DFT results

DFT-HSE06 gives SrMg₂PtGa in I4mm, tetragonal (remark: doubtful: it includes the strain energy of another functional's geometry) a formation energy of -0.60 eV/atom.
DFT-PBEsol gives Sc4GeN3 in P63/mmc a formation energy of -1.78 eV/atom.
DFT-PBEsol predicts that LaSeCl in Pnma, orthorhombic has a formation energy of -2.26 eV/atom.
SevenNet-l3i5 (machine-learned potential) predicts that delta-PtBi₂ has a formation energy of -0.26 eV/atom.
SevenNet-l3i5 (machine-learned potential) gives Zr5TiTa2N2 in I4/mmm a formation energy of -0.56 eV/atom.
PET-OMat-S (machine-learned potential) predicts that Hf₄Ti₂PdSb in Pm, monoclinic has a formation energy of -0.29 eV/atom.
DFT-r2SCAN predicts that Cu5Al2Si in I4/mmm has a formation energy of -0.09 eV/atom.
DFT-r2SCAN gives Ag₆NbSbSe₆Te₂ in R3m, rhombohedral a formation energy of -0.23 eV/atom.
r2SCAN+SOC gives SrHN in I4mm a formation energy of -0.80 eV/atom.
PET-OMAD-S (machine-learned potential) gives ordered Mg₃Si₁.₅Ge₀.₅ in Amm2, orthorhombic a formation energy of -0.09 eV/atom.
BEEF-vdW gives Tl₂HgBr₄ in C2/m, monoclinic (remark: doubtful: it includes the strain energy of another functional's geometry) a formation energy of -0.85 eV/atom.
MACE-MPA-0 (machine-learned potential) predicts that SrMg₃ZnO₅ in Cm, monoclinic has a formation energy of -2.46 eV/atom.
PET-OMat-S (machine-learned potential) gives SrMgAg₂In₂ in P3̄m1, trigonal a formation energy of -0.30 eV/atom.
vdW-DF-cx gives BaIrSbO₆ in P312, trigonal (remark: doubtful: it includes the strain energy of another functional's geometry) a formation energy of -1.67 eV/atom.
r2SCAN+D3(BJ) gives Sc₅C in R3̄m, rhombohedral (remark: doubtful: it includes the strain energy of another functional's geometry) a formation energy of -0.27 eV/atom.
DFT-r2SCAN predicts that MgTl2ZnF6 in P4/mmm has a formation energy of -2.71 eV/atom.
DFT-PBEsol predicts that Cr₂AlC in R3m, rhombohedral has a formation energy of -0.22 eV/atom.
DFT-HSE06 predicts that Au₃Al₃Se₅S in Cm, monoclinic has a formation energy of -0.68 eV/atom.
DFT-r2SCAN predicts that ordered Cd₀.₅Hg₀.₅S₀.₂₅Te₀.₇₅ in Cm, monoclinic has a formation energy of -0.38 eV/atom.
MACE-MPA-0 (machine-learned potential) gives NaAuSe2 in P21/c a formation energy of -0.50 eV/atom.
DFT (LDA) predicts that Ag2CdSiSe2Te2 in C2 (remark: doubtful: it includes the strain energy of another functional's geometry) has a formation energy of -0.07 eV/atom.
SevenNet-l3i5 (machine-learned potential) predicts that K₃H₂F in Immm, orthorhombic has a formation energy of -1.06 eV/atom.
DFT-HSE06 gives La₂Ni₃Pd₂Au₂ in Fmm2, orthorhombic a formation energy of -0.56 eV/atom.
DFT-HSE06 gives CaMg₄Sn₃ in P4/mmm, tetragonal a formation energy of -0.32 eV/atom.